[PET-OMAD-S+D3(BJ) (machine-learned potential)] NbSe2I2 in C2/m (remark: doubtful: it relaxed to a cell whose proportions differ from the given one's by over 8%): atomic volume = 26.3 A^3/atom
[r2SCAN] Sn3Cu2In in P-6m2: atomic volume = 21.7 A^3/atom
[PBEsol] In3GaN2As2 in P3m1: atomic volume = 20.0 A^3/atom
[TM] BaRhGa3 in I4mm: atomic volume = 20.9 A^3/atom
[HSE06] Ta2W2Nb in C2/m: atomic volume = 17.0 A^3/atom
[HSE06] BaTiN2 in P4/nmm: atomic volume = 15.8 A^3/atom
[r2SCAN] Y2PtAg in Amm2: atomic volume = 23.2 A^3/atom
[HSE06] BaIr2Sb2 in I4/mmm: atomic volume = 24.6 A^3/atom